Within HSE06 (partly with r2SCAN force constants) + T-matrix and Boltzmann transport, H on C's site in C in Fd-3m (charge -1, 2 unpaired electrons, H relaxed off the site, no free-carrier scattering, 1e20 defects/cm³, 300 K, relaxation-time approximation) (remark: the same calculation in r2SCAN missed its lab check on dopants that give free carriers; leaves out scattering by the defect's spin or reorientation; from a small supercell, whose images affect the defect strongly) is found to have a 50% accumulation frequency of the lattice thermal conductivity of 6.2 THz and a cutoff phonon mean free path for 50% accumulation of κ_lat of 1400 nm. A Pt_Al center in sapphire (Al2O3) (+1 charge state, 1 × 10²⁰ defects per cm³, at 300 K within the relaxation time approximation, excluding scattering by free carriers) was studied in r2SCAN + T-matrix and Boltzmann transport (remark: this method missed its lab check on dopants that give free carriers; the defect's scattering is probably a little low), where its 50% accumulation frequency of the lattice thermal conductivity equals 4.8 THz and its cutoff phonon mean free path for 50% accumulation of κ_lat equals 26 nm. A Co_Si center in Si-I (+1 charge state, 1 × 10²⁰ defects per cm³, at 300 K within the relaxation time approximation, excluding scattering by free carriers) was studied in HSE06 (partly with r2SCAN force constants) + T-matrix and Boltzmann transport (remark: the same calculation in r2SCAN missed its lab check on dopants that give free carriers; from a small supercell, whose images affect the defect strongly), where its 50% accumulation frequency of the lattice thermal conductivity equals 1.6 THz and its cutoff phonon mean free path for 50% accumulation of κ_lat equals 1800 nm. A Si_Ga center in cubic GaAs (+1 charge state, 1 × 10²⁰ defects per cm³, at 300 K within the relaxation time approximation, excluding scattering by free carriers) was studied in HSE06 (partly with r2SCAN force constants) + T-matrix and Boltzmann transport (remark: the same calculation in r2SCAN missed its lab check on dopants that give free carriers; the defect's scattering is probably a little low), where its 50% accumulation frequency of the lattice thermal conductivity equals 1.6 THz and its cutoff phonon mean free path for 50% accumulation of κ_lat equals 270 nm. Within PBEsol (partly with r2SCAN force constants) + T-matrix and Boltzmann transport, a Pb_Ge center in diamond-cubic Ge in Fd-3m (neutral defects, 1 × 10²⁰ cm⁻³, 300 K, RTA) (remark: the same calculation in r2SCAN missed its lab check; the host's gap nearly or wholly closes in this functional) is found to have a 50% accumulation frequency of the lattice thermal conductivity of 0.95 THz and a cutoff phonon mean free path for 50% accumulation of κ_lat of 560 nm. A Gd_Si center in 4H-SiC in P6_3mc (1×10²⁰ cm⁻³ defects of charge -1 on quasi-cubic Si sites of the 4H lattice, at 300 K within the RTA, ignoring scattering by free carriers) was studied in PBEsol (partly with r2SCAN force constants) + T-matrix and Boltzmann transport (remark: the same calculation in r2SCAN missed its lab check on dopants that give free carriers; the defect's scattering is probably a little low; from a small supercell, whose images affect the defect strongly), where its 50% accumulation frequency of the lattice thermal conductivity equals 5.7 THz and its cutoff phonon mean free path for 50% accumulation of κ_lat equals 87 nm. A La_In center in zinc indium gallium oxide ZnInGaO4 in R3m (chemically ordered cell with 1 × 10²⁰ neutral defects per cm³, at 300 K within the relaxation time approximation) was studied in r2SCAN + T-matrix and Boltzmann transport (remark: this method missed its lab check; the real, disordered material conducts heat much less well), where its 50% accumulation frequency of the lattice thermal conductivity equals 1.7 THz and its cutoff phonon mean free path for 50% accumulation of κ_lat equals 210 nm. Within PBEsol (partly with r2SCAN force constants) + T-matrix and Boltzmann transport, a Ge_Ga center in wurtzite GaN in P6_3mc (+1 charge state, 1 × 10²⁰ defects per cm³, at 300 K within the relaxation time approximation, excluding scattering by free carriers) (remark: the same calculation in r2SCAN missed its lab check on dopants that give free carriers; the defect's scattering is probably a little low) is found to have a 50% accumulation frequency of the lattice thermal conductivity of 2.9 THz and a cutoff phonon mean free path for 50% accumulation of κ_lat of 470 nm. Within PBEsol (partly with r2SCAN force constants) + T-matrix and Boltzmann transport, an As_N center in wurtzite AlN in P6_3mc (neutral defects, 1 × 10²⁰ cm⁻³, 300 K, RTA) (remark: the same calculation in r2SCAN missed its lab check) is found to have a 50% accumulation frequency of the lattice thermal conductivity of 5.3 THz and a cutoff phonon mean free path for 50% accumulation of κ_lat of 110 nm. Within PBEsol (partly with r2SCAN force constants) + T-matrix and Boltzmann transport, a Ta_In center in cubic In2O3 (1 × 10²⁰ cm⁻³ defects in the +2 charge state on C2 indium sites, relaxation time approximation at 300 K, excluding phonon scattering by free carriers) (remark: the same calculation in r2SCAN missed its lab check on dopants that give free carriers; the defect's scattering is probably a little low) is found to have a 50% accumulation frequency of the lattice thermal conductivity of 1.4 THz and a cutoff phonon mean free path for 50% accumulation of κ_lat of 130 nm. Within PBEsol (partly with r2SCAN force constants) + T-matrix and Boltzmann transport, an As_Zr center in monoclinic ZrO2 (-1 charge state, 1 × 10²⁰ defects per cm³, at 300 K within the relaxation time approximation, excluding scattering by free carriers) (remark: the same calculation in r2SCAN missed its lab check on dopants that give free carriers; the defect's scattering is probably a little low; the host's anharmonic force constants fit less well than usual) is found to have a 50% accumulation frequency of the lattice thermal conductivity of 2.7 THz and a cutoff phonon mean free path for 50% accumulation of κ_lat of 28 nm. Al on Ge's site in zinc-blende GeSi in F-43m (ordered model, charge -1, no free-carrier scattering, 1e20 defects/cm³, 300 K, relaxation-time approximation) was studied in HSE06 (partly with r2SCAN force constants) + T-matrix and Boltzmann transport (remark: the same calculation in r2SCAN missed its lab check on dopants that give free carriers; the real, disordered material conducts heat much less well), where its 50% accumulation frequency of the lattice thermal conductivity equals 1.9 THz and its cutoff phonon mean free path for 50% accumulation of κ_lat equals 860 nm.